Calculations on gaseous Mo((CH3)3CN)2(N(CH3)2)Cl with ωB97X-D3(BJ) yield a permanent dipole moment of 4.26 D.
With r²SCAN, we obtain for interstitial H next to interstitial H in HfZrO4 (space group Pc) (polar orthorhombic phase, Hf and Zr in alternate (001) planes, charge -2, C1 symmetry, local vibrational mode: the 2nd highest of 6) a harmonic wavenumber of 1576 cm-1, a harmonic frequency calculated in the 96-atom host supercell with one k-point of 1577 cm-1 and an ω_harm (H → D at both defect H sites) of 1124 cm-1.
Calculations on a Cl atom (in C3H7Cl2Si; bonded to Si, and to Cu of the surface) of reacted Si(nPr)Cl3 (split into C3H7Cl2Si (on Cu and O) and Cl (on Cu)) on pristine Cu2O(111) (adsorption density 0.81 nm⁻²) with HSE06 ΔSCF on r2SCAN+rVV10 geometries (remark: not checked against measurements; another termination may be more stable; the surface is metastable, as it has a lower form; includes a rearrangement of the slab; other products may be lower) yield a core-level Cl 2p3/2 binding-energy shift relative to Cl bonded to Si in gaseous Si(nPr)Cl3 of -0.50 eV.
With RPBE//r2SCAN+rVV10, we obtain for the etch step (*NH)2(*O)SiF + HF(g) → (*NH)2SiF2 + *OH (HF breaking the Si-O back bond) on amorphous Si2N2O with 1.7 NH2, 3.4 OH and 3.4 NH per nm² (at the Si that starts bonded to F at 1.59, O at 1.64, N at 1.69 and N at 1.71 Å, whose 1.64 Å bond breaks, 1.18 nm² cell) (remark: not checked against measurements; one patch of a glass that a learned potential made; one site of one small amorphous model; the surface is metastable, as it has a lower form) a binding energy of the reactant to the surface (negative if bound) of -0.57 eV.
With r²SCAN, we obtain for the recoil ejection of Ti from the surface of initially bare TiN(100), with N replaced by 2 O at 5.6 per nm² (kick along the outward normal to the Ti atom, which has 1 Ti-N and 4 Ti-O bonds to the surface and is outermost, 0.71 nm² cell at 0 K) a titanium–nitrogen bond length to the surface before the kick of 1.98 Å, a mean titanium-oxygen bond length to the surface before the kick of 1.93 Å, a net atomic charge from Bader analysis of the Ti atom about to be kicked of 2.13 e, a mean Bader charge on the bonded N neighbors before the kick of -1.65 e and a mean Bader charge on the bonded O neighbors before the kick of -1.04 e.
With DD-r2SCAN, we obtain for a substitutional calcium impurity at the indium site in bixbyite indium sesquioxide (space group Ia-3) (6-fold O-coordinated In site, mean distance 2.18 Å, total magnetic moment 1 μB for q = 0 and 0 μB for q = -1) (remark: the same atoms are lower as another defect; from an extrapolated curve; such barriers missed their lab check, and real ones can be far lower) a Marcus-theory energy barrier to electron capture, initial charge 0 of 0.31 eV.
Calculations on the H-H pair (interstitial H) in Al (space group Fm-3m) (108-site supercell, 4.00 Å apart, sharing no host neighbours, each H beside 4 Al) with PBEsol on rescaled r2SCAN geometries (remark: not checked against measurements) yield a binding energy of the complex (positive if association is favoured) of -0.003 eV.
With LDA, we obtain for the tetragonal (P42/nmc) phase of Hf0.5Zr0.5O2 doped with Tb on 18.8% of cation sites, with 4.69% of the O sites vacant for charge compensation (0 GPa, Hf13Zr13Tb6O61 quasirandom supercell, single configuration) (remark: not checked against measurements; the tetragonal cell is distorted, and is tetragonal only on average; nearer to cubic than to tetragonal) a shortest axis of the pseudocubic unit cell of 5.082 Å, an intermediate pseudocubic lattice parameter of 5.089 Å and a pseudocubic long-axis length of 5.090 Å.
Calculations on a fluorine interstitial defect neighboring a substitutional nitrogen impurity at the oxygen site in monoclinic zirconium oxide (charge -1, spin 1/2, on the O site with 3 Zr at a mean 2.09 Å, about C1 symmetry, nucleus: Zr with 6 O at 2.07 to 2.35 Å, 1 N at 2.13 Å and 1 F at 2.54 Å, 2.13 Å from the atom with the most spin) with r2SCAN on HSE06 geometries (remark: this charge is never the stable one; the isotropic part lacks core polarization; in a test radical the isotropic part was over 25% off the all-electron value) yield a Zr-91 spin-dipolar hyperfine constant A_dip (A∥ = A_iso + 2A_dip) of -1.96 MHz.
Calculations on the reaction Ga-O + H2S → Ga-SH + H-O of one molecule with one Ga-O bond in amorphous Ga2O3 (at one 1.79 Å bond picked for a low transition state and for a low product, with the attacked Ga bonded to 4 O, and the leaving O to 2 Ga at an angle of 103° to the bond, before the molecule comes) with r2SCAN+rVV10 (remark: a learned potential made the glass) yield an atoms-in-molecules (AIM) charge on the Ga undergoing attack of 1.90 e and a partial charge (Bader) on the leaving O of -1.23 e.
Calculations on Cl interstitial close to the Si(001)/Si4O5N2 interface (0.1 Å deep on the Si side of interface 2, 1 Si bonds for q = +1, 1 Si bonds for q = -1, EF = E_VBM(Si), μ from Cl2 molecules) with HISS (remark: one site in one model; includes a wider rearrangement of the stack; not checked against measurements) yield a formation energy for a defect charge of +1 of -0.73 eV.
With detailed balance with unit sticking on optB88-vdW//rev-vdW-DF2, we obtain for Ti(N(CH3)2)2Cl2 adsorbed on Si/Ti-terminated Ti5Si3(0001) (remark: the same calculation in rev-vdW-DF2 missed its lab check on binding energies) a log10 k_des (s⁻¹) at 200 °C of -14.9, a log10 k_des (s⁻¹) at 300 °C of -8.7 and a log10 k_des (s⁻¹) at 400 °C of -4.4.